{"formula": "MgHf2N2S2", "sg": "R-3m", "xc": "rev-vdW-DF2", "magnetic moment [μB/atom]": 0.00}
{"formula": "LiHoMgWN4", "sg": "Pc", "xc": "GGA-PBEsol", "remark": "4f moments left out", "magnetic moment [μB/atom]": 0.00}
{"formula": "P-AuBr", "xc": "HSEsol", "magnetic moment [μB/atom]": 0.00}
{"formula": "ordered Hg0.5Zn0.5BeTe2", "sg": "Pc", "xc": "r²SCAN+rVV10", "magnetic moment [μB/atom]": 0.00}
{"formula": "ordered Mg0.5Zn0.5S", "sg": "Pmc21", "xc": "HSE", "magnetic moment [μB/atom]": 0.00}
{"formula": "Ca2Nb2O6F", "sg": "I4122", "xc": "r²SCAN", "magnetic moment [μB/atom]": 0.09}
{"formula": "Y2O(TeO3)2", "sg": "P42/ncm", "xc": "r²SCAN", "magnetic moment [μB/atom]": 0.00}
{"formula": "Hf6CN3", "sg": "Pm", "xc": "r²SCAN", "magnetic moment [μB/atom]": 0.00}
{"formula": "IrPtGa3", "sg": "P-4c2", "xc": "r²SCAN", "magnetic moment [μB/atom]": 0.00}
{"formula": "Nb3V3Si2", "sg": "R32", "xc": "r²SCAN", "magnetic moment [μB/atom]": 0.25}
{"formula": "orthorhombic perovskite LaMnO3", "xc": "r²SCAN", "magnetic moment [μB/atom]": 0.80}
{"formula": "BeAl2GeO6", "sg": "Pnma", "xc": "r²SCAN", "magnetic moment [μB/atom]": 0.00}
{"formula": "HgBe5I12", "sg": "C2", "xc": "r²SCAN", "magnetic moment [μB/atom]": 0.00}
{"formula": "BiInS2", "sg": "P-3m1", "xc": "optB86b-vdW", "magnetic moment [μB/atom]": 0.00}
{"formula": "Mg3NbN3F", "sg": "Pm-3m", "xc": "r²SCAN", "magnetic moment [μB/atom]": 0.00}
{"formula": "CoNi2H4", "sg": "P4/mmm", "xc": "r²SCAN", "magnetic moment [μB/atom]": 0.00}
{"formula": "Cs3TaNb2O6F6", "sg": "Pc", "xc": "r²SCAN", "magnetic moment [μB/atom]": 0.00}
{"formula": "Ru8Al4Ge3Si6", "sg": "C2/c", "xc": "r²SCAN", "magnetic moment [μB/atom]": 0.00}
{"formula": "HoRu3B2", "sg": "P6/mmm", "xc": "r²SCAN", "remark": "4f moments left out", "magnetic moment [μB/atom]": 0.00}
{"formula": "Hg2Ga3", "sg": "I-43d", "xc": "r²SCAN", "magnetic moment [μB/atom]": 0.00}
{"formula": "Rb2Cu2TiSe4", "sg": "P42/mcm", "xc": "r²SCAN+rVV10", "magnetic moment [μB/atom]": 0.00}
{"formula": "ScWMoB6", "sg": "Pbam", "xc": "r²SCAN", "magnetic moment [μB/atom]": 0.00}
{"formula": "ordered Ta1.5Nb1.5Ga", "sg": "R32", "xc": "r²SCAN", "magnetic moment [μB/atom]": 0.00}
{"formula": "Ti2Fe2Ir2ZnSi", "sg": "P4mm", "xc": "r²SCAN", "magnetic moment [μB/atom]": 0.00}